Formula & Symmetry & System & Method & Remark & Result \\
\hline
monoclinic Ni$_{3}$Ga$_{2}$Sb$_{2}$ & C2/m & - & DFT-LDA & - & DOS within ~0.2 eV of E$_{F}$ 0.472 states/eV per atom \\
In2GaSb3 & P3m1 & - & AM05 & - & E$_{form}$ -0.11 eV/atom \\
cubic Mo & Im$\bar{3}$m & - & DFT-LDA & - & DOS within ~0.4 eV of E$_{F}$ 0.623 states/eV per atom \\
tetragonal MgZnO$_{2}$ & P$\bar{4}$m2 & - & DFT (PBEsol) & - & a 3.248 angstrom; c-axis lattice parameter 4.480 angstrom \\
rhombohedral RuCoAl$_{2}$ & R$\bar{3}$m & - & MACE-MPA-0 (machine-learned potential) & - & E$_{form}$ -0.63 eV/atom \\
monoclinic SnSi$_{2}$O$_{6}$ & C2 & - & DFT (PBE) & - & volume per atom 14.9 Å^3/atom \\
tetragonal CuPt & P4/mmm & neutral $\mathrm{H_{i}}$, 24-atom supercell, Pt-rich conditions & r2SCAN+rVV10 & doubtful: it includes the strain energy of another functional's geometry & ΔE$_{f}$ 0.24 eV \\
tetragonal Lu$_{2}$Pd$_{2}$Pb (100) surface & P4/mbm & thickness t = 11.5 Å & r2SCAN meta-GGA & - & WF 3.23 eV \\